Simulation summary

crystal  symmetry  case  functional  remark  result
Mg3Hf4Co4Cu3Sb7  Imm2  (110) surface, no spin  r2SCAN meta-GGA  -  specific surface energy 1.47 J m-2
PbSiO₄  I4₁/amd, #141  -  r2SCAN meta-GGA  -  bulk modulus 165 GPa
Ag₂₄BiO₄(PO₄)₇  I23, #197  (110) slab  r2SCAN meta-GGA  -  specific surface energy 0.48 J m-2
Ba₂TeCl₂  I4/mmm, #139  -  HSE06 hybrid DFT  -  calculated smallest valence-to-conduction band separation at the same k-point 3.21 eV
CuTa15Si6N24  P-62m  -  r2SCAN meta-GGA  -  density ρ 10.81 g/cm^3; energy above the convex hull of competing phases 68 meV/atom; cohesive energy 7.02 eV atom⁻¹; N(EF) 0.18 per eV per atom
Tl₂ThTe₃  Pnma, #62  (100) slab  r2SCAN+rVV10  -  specific surface energy 0.21 J m-2
LiAl₁₆Te₈S₁₆  Cm, #8  (001) slab  r2SCAN meta-GGA  may be polar  specific surface energy 0.39 J m-2
CuGaCl₄  P4̄2c, #112  -  TASK  -  calculated band gap 3.09 eV